dried amorphous SiO2 substrate with exposed, strained silicon sites and 1.4 × 10¹⁴ free OH groups per cm², C atom (bonded to 3 C) of intact adsorbed benzaldehyde, adsorption density 0.69 nm⁻² by HSE06 ΔSCF on r2SCAN+rVV10 geometries (remark: not checked against measurements; one small patch, and a learned potential made the glass; the surface is metastable, as it has a lower form; at best metastable, as a reacted form is lower) => core-level C 1s binding-energy shift (relative to C bonded to 3 C in gaseous benzaldehyde) 0.85 eV